Calculated properties

With DFT (r2SCAN), we obtain for an ordered alloy with Ga on 1 of 4 Al sites in AlN (aluminium nitride) in No. 186 (wurtzite-derived Al3GaN4 cell in P3m1, no net charge, (0001) planes fully occupied by gallium, shear loading along [-12-10] on (10-10), relaxed so that only the applied shear stress remains) a length of the most stretched Al–N bond at 17.5% shear strain of 1.935 Å, a length of the most stretched Al–N bond at 21% shear strain of 1.941 Å, a length of the most stretched Al–N bond at 24.5% shear strain of 1.946 Å, a length of the most stretched Al–N bond at 26.2% shear strain of 1.947 Å and a length of the most stretched Al–N bond at 28% shear strain of 1.949 Å.